Simulation summary

a free-standing (010) film of 6 cation layers cut from antipolar orthorhombic (Pbca) Hf0.5Zr0.5O2 (indexed on a 10.0 × 5.2 × 5.1 Å cell, Hf and Zr in alternate planes, in-plane lattice relaxed, with areas as cut, bare) was studied in r2SCAN+rVV10 (remark: not checked against measurements), where its average bond length of 2-fold coordinated O at the surface with the higher vacuum level equals 1.96 Å, its mean QTAIM charge of O coordinated by 2 cations at the surface with the higher vacuum level equals -1.21 e, its average bond length of 3-fold coordinated O at the surface with the higher vacuum level equals 2.09 Å, its mean QTAIM charge of O coordinated by 3 cations at the surface with the higher vacuum level equals -1.33 e, its average bond length of 4-fold coordinated O at the surface with the higher vacuum level equals 2.27 Å and its mean QTAIM charge of O coordinated by 4 cations at the surface with the higher vacuum level equals -1.38 e. a free-standing (210) film of 5 cation layers cut from antipolar orthorhombic (Pbca) ZrO2 (indexed on a 10.1 × 5.3 × 5.1 Å cell, bare) was studied in r2SCAN+rVV10 (remark: not checked against measurements), where its average bond length of 2-fold coordinated O at the surface with the higher vacuum level equals 2.01 Å, its mean QTAIM charge of O coordinated by 2 cations at the surface with the higher vacuum level equals -1.27 e, its average bond length of 3-fold coordinated O at the surface with the higher vacuum level equals 2.17 Å and its mean QTAIM charge of O coordinated by 3 cations at the surface with the higher vacuum level equals -1.32 e. an unsupported 3-cation-layer HfO2 (-101) slab cleaved from the monoclinic P21/c phase (uncovered surfaces) was studied in r2SCAN+rVV10 (remark: not checked against measurements; the film left that phase as it relaxed, and what it became depends on the search), where its average bond length of 2-fold coordinated surface O equals 1.99 Å, its mean QTAIM charge of surface O with 2 nearest-neighbour cations equals -1.27 e, its average bond length of 3-fold coordinated surface O equals 2.10 Å and its mean QTAIM charge of surface O with 3 nearest-neighbour cations equals -1.29 e.